First-principles data

Formula; Space group; System; Method; Remark; Result
V8CrMo; C2/m; -; GGA-PBEsol; -; cell volume per atom 13.0 Å³/atom
HfTi2PdNi3Sb4; Pm; -; vdW-DF; doubtful: it includes the strain energy of another functional's geometry; ΔH_f -0.31 eV atom⁻¹
NiCo₄Fe₄Mn; P4mm; -; GGA-PBEsol; doubtful; "density of states within about 0.2 eV of the Fermi energy 1.343 states/eV per atom; degree of spin polarisation around E_F -0.78 %"
B20 CrGe; P2₁3; -0.75% strain applied along the [111] axis; r²SCAN; doubtful; cell volume per atom 13.8 Å³/atom